First-principles data

hydroxylated monoclinic HfO2(-111) surface (2.3 terminal OH/nm², 2.3 bridging OH/nm²), surface Hf atom (bonded to 6 O; 1.9 Å below the surface's top heavy atom; one of 6 alike) by PBEsol ΔSCF on r2SCAN+rVV10 geometries (remark: its lab check passed, but had no case like this; its calibration, in a metal, may not carry over; less sure for a transition metal in a compound) → core-level Hf 4f7/2 binding energy (from the vacuum level, calibrated to one measured line) 21.18 eV
a-SiO2 (4.1 Si-CH3/nm²), Hf atom (in a molecule with no bond to the surface; bonded to O and 11 C) of intact adsorbed Hf(MeCp)2Me(OMe), coverage 0.69 per nm² by r2SCAN ΔSCF on r2SCAN+rVV10 geometries (remark: its lab check passed, but had no case like this; one small patch, and a learned potential made the glass; its calibration, in a metal, may not carry over; less sure for a transition metal in a compound) → core-level Hf 4f7/2 binding energy (from the vacuum level of the adsorbate-free surface, calibrated to one measured line) 20.08 eV